Q: What does DFT (LDA) give for the neutral V_Sr defect in Sr2PdNi3Sn4 in P-4m2 (30-atom cell, from the pure elements) (remark: doubtful: it includes the strain energy of another functional's geometry)?
A: The formation energy is 3.8 eV.

Q: What does DFT-r2SCAN give for La4SbSe2S (110) in Imma (9.1 Å film)?
A: The surface energy is 0.5 J/m2.

Q: What does DFT-PBEsol give for the (0001) surface of Ag3ZnIn3 in P63/mmc (11.1 Å film)?
A: The surface energy is 0.8 J/m2.

Q: What does mTASK give for rosiaite-type calcium metaantimonate?
A: The mean electron effective mass is 0.53 m_e.